Simulation summary

Q: What does HSE06 give for an Al atom (bonded to 3 O at 1.81 to 1.85 Å and 1 As at 2.43 Å; 1.1 Å into the amorphous Al2O3 from the interface) in a stack of Al2O3 on As-terminated In0.5Ga0.5As(001) (remark: one small model of the interface; the alloy is an ordered stand-in)?
A: The ground-state IAO charge of Al is 1.09 e.

Q: What does HSE06 give for an Al atom (bonded to 4 O at 1.77 to 2.04 Å and 1 N at 2.00 Å; bonded to the added N; 0.3 Å into the amorphous In3GaZn2O8 from the interface) at an O vacancy with added NH (charge 0; 1.1 Å into the amorphous In3GaZn2O8 from the interface) in a stack of amorphous Al$_2$O$_3$ film on amorphous In$_3$GaZn$_2$O$_8$ (remark: one small model of the interface)?
A: The ground-state IAO charge of Al is 1.23 e.

Task: estimate the HSE06 result for an Al atom (bonded to 4 O at 1.73 to 1.78 Å; 6.9 Å into the amorphous Al2O3 from the interface) in a stack of Si(001)–Al$_2$O$_3$ interface (remark: one small model of the interface).
Answer: ground-state IAO charge of Al 1.37 e

Q: What does HSE06 give for an Al atom (bonded to 4 O at 1.77 to 1.79 Å; 0.8 Å into the amorphous Al2O3 from the interface) in a stack of a-Al$_2$O$_3$/ZnO(11-20) heterostructure (remark: one small model of the interface)?
A: The ground-state IAO charge of Al is 1.22 e.

Q: What does HSE06 give for an Al atom (bonded to 3 N at 1.85 Å; 2.1 Å from the defect's centre; 1.2 Å into the Al0.25Ga0.75N from the interface at the N face (000-1) of GaN) at an N vacancy (charge +1; 0.9 Å into the GaN from the interface at the N face (000-1) of GaN) in a stack of Al$_{0.25}$Ga$_{0.75}$N grown pseudomorphically on GaN(0001) (remark: one small model of the interface; the alloy is an ordered stand-in)?
A: The ground-state IAO charge of Al is 1.01 e.

Q: What does HSE06 give for an Al atom (bonded to 3 O at 1.73 to 1.79 Å; 1.9 Å from the defect's centre; 4.6 Å into the amorphous Al2O3 from the interface at the Ga face (0001) of Al0.25Ga0.75N) at an O vacancy (charge +1; spin moment 1 μB; 4.8 Å into the amorphous Al2O3 from the interface at the Ga face (0001) of Al0.25Ga0.75N) in a stack of Al$_2$O$_3$-covered Al$_{0.25}$Ga$_{0.75}$N(0001) (remark: one small model of the interface; the glass has partly ordered; atoms move off their sites)?
A: The ground-state IAO charge of Al is 1.14 e.

Task: estimate the HSE06 result for an Al atom (bonded to 4 O at 1.77 to 1.96 Å and 1 F at 1.78 Å; bonded to the added F; 3.3 Å into the amorphous Al2O3 from the interface) at an O vacancy with added 2 F (charge 0; 5.6 Å into the amorphous Al2O3 from the interface) in a stack of amorphous Al$_2$O$_3$ film on amorphous InGaZnO$_4$ (remark: one small model of the interface).
Answer: ground-state IAO charge of Al 1.35 e

Q: What does HSE06 give for an Al atom (bonded to 5 O at 1.83 to 1.95 Å; 1.6 Å from the defect's centre; 0.1 Å into the amorphous ZrO2 from the interface) at an O vacancy (charge +2; 1.7 Å into the amorphous ZrO2 from the interface) in a stack of amorphous ZrO$_2$ film on amorphous Al$_2$O$_3$ (remark: one small model of the interface; includes a wider rearrangement of the stack)?
A: The ground-state IAO charge of Al is 1.26 e.

Task: estimate the HSE06 result for an Al atom (bonded to 3 O at 1.72 to 1.77 Å and 1 F at 1.84 Å; bonded to the added F; 0.4 Å into the amorphous InGaZn4O7 from the interface) at an O vacancy with added 2 F (charge 0; 0.9 Å into the amorphous Al2O3 from the interface) in a stack of amorphous Al2O3 on amorphous InGaZn4O7 (remark: one small model of the interface).
Answer: ground-state IAO charge of Al 1.27 e

Q: What does HSE06 give for an Al atom (bonded to 4 O at 1.78 to 1.86 Å; 5.3 Å into the amorphous Al2O3 from the interface at the C face (000-1) of 4H-SiC) in a stack of Al$_2$O$_3$/4H-SiC(0001) (remark: one small model of the interface)?
A: The ground-state IAO charge of Al is 1.36 e.

Q: What does HSE06 give for an Al atom (bonded to 6 O at 1.86 to 2.07 Å; 4.0 Å into the amorphous Al2O3 from the interface) in a stack of amorphous Al$_2$O$_3$ film on amorphous InGa$_3$Zn$_2$O$_8$ (remark: one small model of the interface)?
A: The ground-state IAO charge of Al is 1.30 e.

Q: What does HSE06 give for an Al atom (bonded to 5 O at 1.81 to 1.98 Å; 2.3 Å into the amorphous Al2O3 from the interface) in a stack of (100)-oriented orthorhombic Hf$_{0.5}$Zr$_{0.5}$O$_2$ on amorphous Al$_2$O$_3$ (remark: one small model of the interface; the alloy is an ordered stand-in)?
A: The ground-state IAO charge of Al is 1.32 e.

Q: What does HSE06 give for an Al atom (bonded to 4 O at 1.75 to 1.81 Å; 2.1 Å from the defect's centre; 2.0 Å into the amorphous Al2O3 from the interface) at an O vacancy (charge +2; 1.2 Å into the amorphous Al2O3 from the interface) in a stack of amorphous Al$_2$O$_3$ film on bixbyite-phase In$_2$O$_3$(001) (remark: one small model of the interface)?
A: The ground-state IAO charge of Al is 1.37 e.

Task: estimate the HSE06 result for an Al atom (bonded to 4 O at 1.75 to 1.81 Å; 4.8 Å into the amorphous Al2O3 from the interface) in a stack of amorphous Al$_2$O$_3$ film on amorphous SiO$_2$ (remark: one small model of the interface).
Answer: ground-state IAO charge of Al 1.34 e